Computed values

Within BEEF-vdW, SrMgTaPt2 (space group I-4m2, #119) is found to have a DOS within ~0.2 eV of EF of 1.040 states/eV per atom.
Within DFT-PBEsol, Hf2ZrCN (space group R3m, #160) is found to have a DOS within ~0.2 eV of EF of 0.665 states/eV per atom, a direction-averaged Drude plasma frequency of 3.048 eV, an intraband plasma frequency ωp (E ∥ ab) of 3.272 eV, an ωp ∥ c of 2.542 eV, a directionally averaged resistivity–mean free path product of 13.71 10⁻¹⁶ Ω m² and a product of resistivity and electron mean free path in the ab plane of 12.18 10⁻¹⁶ Ω m².